[RPBE//rev-vdW-DF2] reaction Ni(tmeda)Cl2(g) + 11/3 AlH3(N(CH3)3)(g) → NiAl3(s) + 2/3 AlCl3(g) + tmeda(g) + 11/3 N(CH3)3(g) + 11/2 H2(g), tmeda: tetramethylethylenediamine (remark: this method missed its lab check, putting depositions too far uphill): ZPE-uncorrected reaction energy (electronic energies only) = -3.95 eV, ΔG_rxn (200 °C, each gas at 1 bar) = -7.99 eV, ΔG_rxn (300 °C, each gas at 1 bar) = -8.77 eV, ΔG_rxn (400 °C, each gas at 1 bar) = -9.54 eV
[RPBE//rev-vdW-DF2] reaction 1/5 Mo3Si(s) + MoCl4(g) → 8/5 MoCl2(s) + 1/5 SiCl4(g) (remark: this method missed its lab check, putting depositions too far uphill): ZPE-uncorrected reaction energy (electronic energies only) = -1.04 eV, ΔG_rxn (200 °C, each gas at 1 bar) = -0.03 eV, ΔG_rxn (300 °C, each gas at 1 bar) = 0.17 eV, ΔG_rxn (400 °C, each gas at 1 bar) = 0.37 eV
[rev-vdW-DF2] deposition of MoSi₂(s) from MoI₄(g) and 6 SiH₂I₂(g), releasing 4 SiI₄(g) and 6 H₂(g) (remark: this method missed its lab check, putting depositions too far uphill): ZPE-uncorrected reaction energy (electronic energies only) = -3.52 eV, ΔG_rxn (200 °C, each gas at 1 bar) = -4.39 eV, ΔG_rxn (300 °C, each gas at 1 bar) = -4.54 eV, ΔG_rxn (400 °C, each gas at 1 bar) = -4.70 eV
[optB88-vdW//rev-vdW-DF2] reaction Ru(tmm)(CO)3(g) + 20/3 [Al(CH3)2Cl]2(g) + 4/3 H2(g) → RuAl2(s) + 14/3 AlH(CH3)2(g) + 20/3 Al(CH3)Cl2(g) + 2 C2H2(g) + 3 CO(g) + 32/3 CH3(g), tmm: trimethylenemethane (remark: this method missed its lab check, putting depositions too far uphill): ZPE-uncorrected reaction energy (electronic energies only) = 35.90 eV, ΔG_rxn (200 °C, each gas at 1 bar) = 20.09 eV, ΔG_rxn (300 °C, each gas at 1 bar) = 17.23 eV, ΔG_rxn (400 °C, each gas at 1 bar) = 14.39 eV
[optB88-vdW//rev-vdW-DF2] reaction RuOF4(g) + SiH(CH3)3(g) → Ru(s) + SiF4(g) + CO(g) + 2 H2(g) + 2 CH3(g) (remark: this method missed its lab check, putting depositions too far uphill): ZPE-uncorrected reaction energy (electronic energies only) = -2.94 eV, ΔG_rxn (200 °C, each gas at 1 bar) = -5.97 eV, ΔG_rxn (300 °C, each gas at 1 bar) = -6.49 eV, ΔG_rxn (400 °C, each gas at 1 bar) = -7.01 eV
[rev-vdW-DF2] reaction RuCp2(g) + 1/2 [Al(N(CH3)2)3]2(g) → RuAl(s) + 2 CpH(g) + 3 CH3NCH2(g) + 1/2 H2(g) (remark: this method missed its lab check, putting depositions too far uphill): ZPE-uncorrected reaction energy (electronic energies only) = 4.07 eV, ΔG_rxn (200 °C, each gas at 1 bar) = 0.34 eV, ΔG_rxn (300 °C, each gas at 1 bar) = -0.34 eV, ΔG_rxn (400 °C, each gas at 1 bar) = -1.02 eV
[rev-vdW-DF2] reaction Ti(N(CH3)2)3Cp(g) + Al(CH3)3(g) → TiAl(s) + 15/4 C2H4(g) + 3 HCN(g) + 7/2 CH4(g) (remark: this method missed its lab check, putting depositions too far uphill): ZPE-uncorrected reaction energy (electronic energies only) = 6.26 eV, ΔG_rxn (200 °C, each gas at 1 bar) = 0.01 eV, ΔG_rxn (300 °C, each gas at 1 bar) = -1.17 eV, ΔG_rxn (400 °C, each gas at 1 bar) = -2.34 eV
[RPBE//rev-vdW-DF2] the reaction MoCl4(g) + 4 HI(g) → Mo(s) + 2 I2(g) + 4 HCl(g) (remark: this method missed its lab check, putting depositions too far uphill): ZPE-uncorrected reaction energy (electronic energies only) = 0.84 eV, ΔG_rxn (200 °C, each gas at 1 bar) = 0.51 eV, ΔG_rxn (300 °C, each gas at 1 bar) = 0.42 eV, ΔG_rxn (400 °C, each gas at 1 bar) = 0.34 eV
[optB88-vdW//rev-vdW-DF2] reaction Ir(CH2CHCH2)3(g) + Al(CH3)3(g) → IrAl(s) + 6 C2H4(g) (remark: this method missed its lab check, putting depositions too far uphill): ZPE-uncorrected reaction energy (electronic energies only) = -0.52 eV, ΔG_rxn (200 °C, each gas at 1 bar) = -3.42 eV, ΔG_rxn (300 °C, each gas at 1 bar) = -3.99 eV, ΔG_rxn (400 °C, each gas at 1 bar) = -4.55 eV
[optB88-vdW//rev-vdW-DF2] reaction Rh(s) + Zn(C2H5)2(g) → RhZn(s) + 3/2 C(s) + 5/2 CH4(g) (remark: this method missed its lab check, putting depositions too far uphill): ZPE-uncorrected reaction energy (electronic energies only) = -3.02 eV, ΔG_rxn (200 °C, each gas at 1 bar) = -3.77 eV, ΔG_rxn (300 °C, each gas at 1 bar) = -3.90 eV, ΔG_rxn (400 °C, each gas at 1 bar) = -4.03 eV
[optB88-vdW//rev-vdW-DF2] reaction RhCp(CO)2(g) + 15/2 H2(g) → Rh(s) + 2 CO(g) + 5 CH4(g) (remark: this method missed its lab check, putting depositions too far uphill): ZPE-uncorrected reaction energy (electronic energies only) = -4.71 eV, ΔG_rxn (200 °C, each gas at 1 bar) = -3.15 eV, ΔG_rxn (300 °C, each gas at 1 bar) = -3.05 eV, ΔG_rxn (400 °C, each gas at 1 bar) = -2.91 eV
[rev-vdW-DF2] deposition of NbSi₂(s) from NbBr₅(g) and 9/2 SiH₃CH₃(g), releasing 5/2 SiBr₂(g), 27/4 H₂(g) and 9/2 CH₃(g) (remark: this method missed its lab check, putting depositions too far uphill): ZPE-uncorrected reaction energy (electronic energies only) = 11.04 eV, ΔG_rxn (200 °C, each gas at 1 bar) = 5.07 eV, ΔG_rxn (300 °C, each gas at 1 bar) = 4.00 eV, ΔG_rxn (400 °C, each gas at 1 bar) = 2.92 eV
[r2SCAN+rVV10//rev-vdW-DF2] reaction Ni(PF₃)₄(g) + 1/2 Si₂H₆(g) → NiSi(s) + 4 PF₃(g) + 3/2 H₂(g), per Ni(PF₃)₄ consumed (remark: this method missed its lab check, putting depositions too far uphill): ZPE-uncorrected reaction energy (electronic energies only) = 1.44 eV, ΔG_rxn (200 °C, each gas at 1 bar) = -1.57 eV, ΔG_rxn (300 °C, each gas at 1 bar) = -2.12 eV, ΔG_rxn (400 °C, each gas at 1 bar) = -2.67 eV
[rev-vdW-DF2] reaction Ni(acac)2(g) + 3 H2(g) + 2 SiH4(g) → NiSi2(s) + 5 C2H4(g) + 4 H2O(g), acac: acetylacetonate (remark: this method missed its lab check, putting depositions too far uphill): ZPE-uncorrected reaction energy (electronic energies only) = -0.81 eV, ΔG_rxn (200 °C, each gas at 1 bar) = -2.76 eV, ΔG_rxn (300 °C, each gas at 1 bar) = -3.32 eV, ΔG_rxn (400 °C, each gas at 1 bar) = -3.85 eV
[RPBE//rev-vdW-DF2] reaction Ta(N(CH3)2)5(g) + 3 AlH3(N(CH3)3)(g) → Al3Ta(s) + 3 N(CH3)3(g) + 5 CH3NCH2(g) + 7 H2(g) (remark: this method missed its lab check, putting depositions too far uphill): ZPE-uncorrected reaction energy (electronic energies only) = 3.30 eV, ΔG_rxn (200 °C, each gas at 1 bar) = -4.97 eV, ΔG_rxn (300 °C, each gas at 1 bar) = -6.47 eV, ΔG_rxn (400 °C, each gas at 1 bar) = -7.99 eV
[rev-vdW-DF2] reaction 3 IrF6(g) + 19 SiH2I2(g) → Ir3Si5(s) + 9/2 SiF4(g) + 19/2 SiI4(g) + 19 H2(g) (remark: this method missed its lab check, putting depositions too far uphill): ZPE-uncorrected reaction energy (electronic energies only) = -46.90 eV, ΔG_rxn (200 °C, each gas at 1 bar) = -51.06 eV, ΔG_rxn (300 °C, each gas at 1 bar) = -51.81 eV, ΔG_rxn (400 °C, each gas at 1 bar) = -52.61 eV
[optB88-vdW//rev-vdW-DF2] the reaction 7/3 Al(CH3CH(CH2)CH3)3(g) + 1/3 [CuI]3(g) → CuAl2(s) + 1/3 AlI3(g) + 7 CH3C(CH2)CH3(g) + 7/2 H2(g) (remark: this method missed its lab check, putting depositions too far uphill): ZPE-uncorrected reaction energy (electronic energies only) = 3.87 eV, ΔG_rxn (200 °C, each gas at 1 bar) = -2.80 eV, ΔG_rxn (300 °C, each gas at 1 bar) = -3.98 eV, ΔG_rxn (400 °C, each gas at 1 bar) = -5.17 eV
[RPBE//rev-vdW-DF2] reaction 12 Al3Ti(s) + Al(CH3CH(CH2)CH3)3(g) → 12 TiC(s) + 37 Al(s) + 27/2 H2(g) (remark: this method missed its lab check, putting depositions too far uphill): ZPE-uncorrected reaction energy (electronic energies only) = 5.29 eV, ΔG_rxn (200 °C, each gas at 1 bar) = -5.42 eV, ΔG_rxn (300 °C, each gas at 1 bar) = -7.00 eV, ΔG_rxn (400 °C, each gas at 1 bar) = -8.60 eV
[rev-vdW-DF2] reaction Ir(EtCp)(cod)(g) + 9/4 (CH3)3CNH2(g) → Ir(s) + 87/8 C2H4(g) + 9/4 HCN(g), cod: 1,5-cyclooctadiene (remark: this method missed its lab check, putting depositions too far uphill): ZPE-uncorrected reaction energy (electronic energies only) = 11.59 eV, ΔG_rxn (200 °C, each gas at 1 bar) = 2.48 eV, ΔG_rxn (300 °C, each gas at 1 bar) = 0.80 eV, ΔG_rxn (400 °C, each gas at 1 bar) = -0.86 eV
[rev-vdW-DF2] the reaction Ta(N(CH3)2)5(g) + 2 SiH3N(CH3)2(g) → TaSi2(s) + 2 CH3NCH2(g) + 5 HCN(g) + 13/2 H2(g) + 5 CH4(g) (remark: this method missed its lab check, putting depositions too far uphill): ZPE-uncorrected reaction energy (electronic energies only) = 8.72 eV, ΔG_rxn (200 °C, each gas at 1 bar) = -3.36 eV, ΔG_rxn (300 °C, each gas at 1 bar) = -5.50 eV, ΔG_rxn (400 °C, each gas at 1 bar) = -7.65 eV
[r2SCAN+rVV10//rev-vdW-DF2] reaction Ti(N(CH3)2)4(g) + 3 Al(CH3)3(g) + 5/2 H2(g) → Al3Ti(s) + 4 CH3NCH2(g) + 9 CH4(g) (remark: this method missed its lab check, putting depositions too far uphill): ZPE-uncorrected reaction energy (electronic energies only) = -1.02 eV, ΔG_rxn (200 °C, each gas at 1 bar) = -4.26 eV, ΔG_rxn (300 °C, each gas at 1 bar) = -4.95 eV, ΔG_rxn (400 °C, each gas at 1 bar) = -5.62 eV
[optB88-vdW//rev-vdW-DF2] reaction 39 NiSi(s) + Ni(iPr-amd)2(g) → 20 Ni2Si(s) + Si3N4(s) + 16 SiC(s) + 17 H2(g), iPr-amd: N,N'-diisopropylacetamidinate (remark: this method missed its lab check, putting depositions too far uphill): ZPE-uncorrected reaction energy (electronic energies only) = -7.75 eV, ΔG_rxn (200 °C, each gas at 1 bar) = -19.67 eV, ΔG_rxn (300 °C, each gas at 1 bar) = -21.41 eV, ΔG_rxn (400 °C, each gas at 1 bar) = -23.12 eV
[optB88-vdW//rev-vdW-DF2] reaction 3 Rh(acac)(CO)2(g) + 8 SiH2I2(g) → Rh3Si4(s) + 4 SiI4(g) + 3 CH3CCH(g) + 3 CH2CO(g) + 6 CO(g) + 13/2 H2(g) + 3 H2O(g), acac: acetylacetonate (remark: this method missed its lab check, putting depositions too far uphill): ZPE-uncorrected reaction energy (electronic energies only) = 8.34 eV, ΔG_rxn (200 °C, each gas at 1 bar) = -1.86 eV, ΔG_rxn (300 °C, each gas at 1 bar) = -3.78 eV, ΔG_rxn (400 °C, each gas at 1 bar) = -5.69 eV
[rev-vdW-DF2] reaction 48/13 Al3Ta(s) + Ta((CH3)3CN)(N(CH3)2)3(g) → 23/13 Al4C3(s) + 4 AlN(s) + 61/13 TaC(s) + 27/2 H2(g) (remark: this method missed its lab check, putting depositions too far uphill): ZPE-uncorrected reaction energy (electronic energies only) = -10.73 eV, ΔG_rxn (200 °C, each gas at 1 bar) = -20.19 eV, ΔG_rxn (300 °C, each gas at 1 bar) = -21.51 eV, ΔG_rxn (400 °C, each gas at 1 bar) = -22.87 eV
[optB88-vdW//rev-vdW-DF2] reaction Pt(CH3)2(cod)(g) + 1/2 Si2H6(g) → PtSi(s) + 5 C2H2(g) + 11/2 H2(g), cod: 1,5-cyclooctadiene (remark: this method missed its lab check, putting depositions too far uphill): ZPE-uncorrected reaction energy (electronic energies only) = 10.86 eV, ΔG_rxn (200 °C, each gas at 1 bar) = 3.33 eV, ΔG_rxn (300 °C, each gas at 1 bar) = 2.04 eV, ΔG_rxn (400 °C, each gas at 1 bar) = 0.72 eV
[r2SCAN+rVV10//rev-vdW-DF2] reaction 4/3 CoAl(s) + [CoCl2]2(g) → 10/3 Co(s) + 2/3 [AlCl3]2(g) (remark: this method missed its lab check, putting depositions too far uphill): ZPE-uncorrected reaction energy (electronic energies only) = -4.08 eV, ΔG_rxn (200 °C, each gas at 1 bar) = -3.56 eV, ΔG_rxn (300 °C, each gas at 1 bar) = -3.46 eV, ΔG_rxn (400 °C, each gas at 1 bar) = -3.36 eV
[RPBE//rev-vdW-DF2] reaction 2 Co(CO)4(g) + 1/2 Si2Cl6(g) + 3/2 H2(g) → Co2Si(s) + 8 CO(g) + 3 HCl(g) (remark: this method missed its lab check, putting depositions too far uphill): ZPE-uncorrected reaction energy (electronic energies only) = 5.20 eV, ΔG_rxn (200 °C, each gas at 1 bar) = 0.34 eV, ΔG_rxn (300 °C, each gas at 1 bar) = -0.60 eV, ΔG_rxn (400 °C, each gas at 1 bar) = -1.51 eV
[optB88-vdW//rev-vdW-DF2] net ALD reaction WF₆(g) + 10 SiH₃Cl(g) → WSi₂(s) + 15 H₂(g) + 3 SiF₂(g) + 5 SiCl₂(g) (remark: this method missed its lab check, putting depositions too far uphill): ZPE-uncorrected reaction energy (electronic energies only) = 5.33 eV, ΔG_rxn (200 °C, each gas at 1 bar) = -2.72 eV, ΔG_rxn (300 °C, each gas at 1 bar) = -4.21 eV, ΔG_rxn (400 °C, each gas at 1 bar) = -5.72 eV
[rev-vdW-DF2] deposition of TiSi₂(s) from TiBr₄(g) and 6 SiH₄(g), releasing 4 SiH₃Br(g) and 6 H₂(g) (remark: this method missed its lab check, putting depositions too far uphill): ZPE-uncorrected reaction energy (electronic energies only) = -0.13 eV, ΔG_rxn (200 °C, each gas at 1 bar) = -1.83 eV, ΔG_rxn (300 °C, each gas at 1 bar) = -2.15 eV, ΔG_rxn (400 °C, each gas at 1 bar) = -2.49 eV
[r2SCAN+rVV10//rev-vdW-DF2] reaction 13/2 CoSi(s) + Co(CO)3(NO)(g) → 15/4 Co2Si(s) + 1/4 Si3N4(s) + 2 SiO2(s) + 3 C(s) (remark: this method missed its lab check, putting depositions too far uphill): ZPE-uncorrected reaction energy (electronic energies only) = -13.62 eV, ΔG_rxn (200 °C, each gas at 1 bar) = -11.89 eV, ΔG_rxn (300 °C, each gas at 1 bar) = -11.56 eV, ΔG_rxn (400 °C, each gas at 1 bar) = -11.22 eV
[optB88-vdW//rev-vdW-DF2] conversion of gas-phase Ni(CO)₄ to solid elemental nickel and 4 equiv of CO gas (remark: this method missed its lab check, putting depositions too far uphill): ZPE-uncorrected reaction energy (electronic energies only) = 2.76 eV, ΔG_rxn (200 °C, each gas at 1 bar) = 0.60 eV, ΔG_rxn (300 °C, each gas at 1 bar) = 0.19 eV, ΔG_rxn (400 °C, each gas at 1 bar) = -0.21 eV
[optB88-vdW//rev-vdW-DF2] the reaction Ni(CH2CHCH2)Cp(g) + 1.089 AlH(CH3)2(g) → NiAl(s) + 0.08929 AlCp(g) + 1.946 CpH(g) + 11/4 H2(g) (remark: this method missed its lab check, putting depositions too far uphill): ZPE-uncorrected reaction energy (electronic energies only) = -0.65 eV, ΔG_rxn (200 °C, each gas at 1 bar) = -2.21 eV, ΔG_rxn (300 °C, each gas at 1 bar) = -2.46 eV, ΔG_rxn (400 °C, each gas at 1 bar) = -2.71 eV